DFT results

According to MACE-MPA-0 (machine-learned potential), Zn3Al5 (R-3m, no. 166) has a heat of formation of 0.02 eV/atom. At the r²SCAN level, Cu4In4Se5S3 (Imm2, no. 44) shows a heat of formation of -0.59 eV/atom. According to HSE, CdBe2SeS2 (Cc, no. 9) has a heat of formation of -0.90 eV/atom. According to OFR2, MgHgSe2 (Cm, no. 8) (remark: doubtful: it includes the strain energy of another functional's geometry) has a heat of formation of -0.75 eV/atom. According to r2SCAN+D3(BJ), La4Al2O (I4/mmm, no. 139) has a heat of formation of -1.04 eV/atom. According to PET-OMat-S (machine-learned potential), CrIrGa2 (Fm-3m) has a heat of formation of -0.22 eV/atom. According to GGA-PBEsol, Ba2SrRuSb2O6 (P-3m1, no. 164) has a heat of formation of -1.79 eV/atom. According to r²SCAN, Ta4GaSe4S4 (F-43m, no. 216) has a heat of formation of -1.05 eV/atom. At the MS0 level, ScMo2Al2In2 (Imm2) shows a heat of formation of -0.16 eV/atom. At the r2SCAN+D3(BJ) level, a sheet of CoC4N2H8O4 (C2/m) (1 layer) shows a heat of formation of -0.57 eV/atom. At the HSE level, Ca3ZrPd4 (P4/mmm, no. 123) (remark: doubtful: it includes the strain energy of another functional's geometry) shows a heat of formation of -0.76 eV/atom. At the r²SCAN level, Y2SnTe4 (C2/m) shows a heat of formation of -1.25 eV/atom. At the r²SCAN level, LaTaN2O (Pbcm, no. 57) shows a heat of formation of -2.25 eV/atom. According to rVV10, Mo3S2Se4 (Cm, no. 8) has a heat of formation of -0.72 eV/atom. At the GGA-PBEsol level, Ba2PI (R-3m) shows a heat of formation of -1.54 eV/atom. According to MACE-MPA-0 (machine-learned potential), YSc2Pd4In (R-3m, no. 166) has a heat of formation of -0.83 eV/atom. According to mBEEF, BaYNO (Pca21) (remark: doubtful: it includes the strain energy of another functional's geometry) has a heat of formation of -2.30 eV/atom. At the r²SCAN level, CsRbIn2O2 (Cm, no. 8) shows a heat of formation of -1.24 eV/atom. According to PET-OMAD-S (machine-learned potential), NbTe2 (P-6m2, no. 187) (remark: doubtful: it includes the strain energy of another functional's geometry) has a heat of formation of -0.46 eV/atom. At the r²SCAN level, SrRhGa (P4/nmm, no. 129) shows a heat of formation of -0.70 eV/atom. At the GGA-PBEsol level, Co4Ni3Pt3 (Cmmm) (remark: doubtful: it relaxed to a cell whose proportions differ from the given one's by over 8%) shows a heat of formation of -0.07 eV/atom. According to GGA-PBEsol, BaSrAg2Au2Sn2Se8 (P2) has a heat of formation of -0.66 eV/atom. At the r²SCAN level, CrRh (P4/mmm, no. 123) (remark: doubtful: a missing or small moment may come from starting with too little spin, or none) shows a heat of formation of 0.11 eV/atom. According to r²SCAN, HfNi5RuZn (Amm2) has a heat of formation of -0.15 eV/atom. At the r2SCAN+SOC level, Ca4LaY3Ir4Zn4 (C2, no. 5) (remark: doubtful: it includes the strain energy of another functional's geometry) shows a heat of formation of -0.52 eV/atom. At the PET-OMat-S (machine-learned potential) level, HfZr2Fe7Co2 (C2, no. 5) shows a heat of formation of -0.22 eV/atom. According to GGA-PBEsol, K5NaP2 (P3m1, no. 156) has a heat of formation of -0.22 eV/atom. According to SG4, Sc5GeS5 (C2/m, no. 12) (remark: doubtful: it includes the strain energy of another functional's geometry) has a heat of formation of -1.75 eV/atom. According to MS0, ZrSn3S4Se4 (C2/m, no. 12) (remark: doubtful: it includes the strain energy of another functional's geometry) has a heat of formation of -0.61 eV/atom. According to GGA-PBEsol, Sr4Au6AlGa (Fmm2) has a heat of formation of -0.66 eV/atom. According to HSE, PbCl3 (Fm-3m, no. 225) has a heat of formation of -0.77 eV/atom. According to HSE, MgCeSn2 (I-42m, no. 121) (remark: doubtful: it includes the strain energy of another functional's geometry) has a heat of formation of -0.80 eV/atom.